Compound  Space group  Case  Functional  Remark  Result
Au$_2$SnSb$_2$(11$\bar{2}$0)  R$\bar{3}$m  8.2 Å film  PET-OMat-S (machine-learned potential)  -  γ$_{surf}$ 0.5 J m-2
V$_3$Te$_2$Se$_4$  Cm  -  LDA  -  DOS near E$_F$ (about ±0.4 eV) 0.649 states/eV per atom
YSc$_4$AlN$_6$  Pmm2  neutral point defect $\mathrm{V_{Y}}$, 48-atom cell, from the pure elements  r²SCAN  -  defect formation enthalpy ΔH$_f$ 8.7 eV
La$_3$Pt$_3$Ni(100)  Imm2  10.1 Å film  r²SCAN  -  work function φ 3.3 eV
Hf$_6$PtAl$_2$  P$\bar{6}$2m  -  HSE06  -  DOS near E$_F$ (about ±0.4 eV) 0.590 states/eV per atom
CdFeC$_2$O$_6$  R$\bar{3}$  -  PBEsol0  doubtful  theoretical largest spacing between adjacent energy levels near the Fermi level 3.879 eV
RbIn$_4$I$_5$  -  (100)-oriented film, about 11 Å thick ({310} on the underlying cubic axes), with Li for the outermost In  HSEsol  -  valence band maximum below the vacuum level 5.0 eV
NiAu2In  I4/mmm  (100) surface, 4.0 Å film  BEEF-vdW  -  work function φ 4.6 eV
Ti$_2$Al$_5$(100)  C2/m  5.7 Å film  LDA  doubtful: it includes the strain energy of another functional's geometry  γ$_{surf}$ 2.1 J m-2
Lu$_3$Te$_2$SeH$_3$  R32  -  PBEsol  doubtful  electron effective mass m* 0.22 m0
Pt$_3$Pd(0001)  P6$_3$/mmc  4.6 Å film  PBEsol  -  work function φ 5.6 eV
Ir$_2$AlGaO$_8$  Imm2  -  MACE-MPA-0 (machine-learned potential)  -  volume 10 Å³/atom
NbSnS$_2$Se$_2$  P$\bar{3}$m1  neutral point defect $\mathrm{S_{i}}$, 24-atom cell  MS1  -  DOS near E$_F$ (about ±0.4 eV) 0.230 states/eV per atom
FePd3  I4/mmm  neutral Fe-on-Pd antisite (site 3 of 3), 32-atom cell  HSE06  -  DOS near E$_F$ (about ±0.4 eV) 0.331 states/eV per atom; spin polarisation in the vicinity of the Fermi level -43.81 %; net spin magnetisation per cell 38.69 Bohr magnetons; largest local magnetic moment (spin contribution) 3.829 Bohr magnetons
MnAl$_6$Si$_2$  P$\bar{6}$2m  -  HSE06  doubtful: it includes the strain energy of another functional's geometry  formation enthalpy 0.1 eV atom⁻¹
CuSn$_2$(110)  Fm$\bar{3}$m  11.3 Å film  LDA  doubtful  DOS near E$_F$ (about ±0.2 eV) 0.521 states/eV per atom